Q: What does transition-state theory on HSE06-D3(BJ)//r2SCAN+rVV10 give for the reaction O-H* + Ru(tmm)(CO)3 → O-Ru(CO)3(tmm·H)* (Ru(tmm)(CO)3 = tricarbonyl(trimethylenemethane)ruthenium) at a full inhibitor layer of bis(dimethylamino)dimethylsilane (bound by SiMe2(NMe2)2 + H* → SiC4H12N* + C2H7N; 0.7 per nm²) on methylated amorphous SiO2 as a model for SiOCH, with 2.8 Si–CH3 nm⁻² and 1.4 OH nm⁻² (in-plane cell area 1.45 nm², pressure of the gas 10 Pa) (remark: not checked against measurements; one patch of a glass that a learned potential made; the product can fall back, so it assumes a further step that takes 1 s; the slab may have a lower form; with estimated vibrations)?
A: The log₁₀ of the net reaction rate per surface site (s⁻¹) at 150 °C, side reactions ignored is -20.0, the log₁₀ of the net reaction rate per surface site (s⁻¹) at 250 °C, side reactions ignored is -18.8 and the log₁₀ of the net reaction rate per surface site (s⁻¹) at 350 °C, side reactions ignored is -18.0.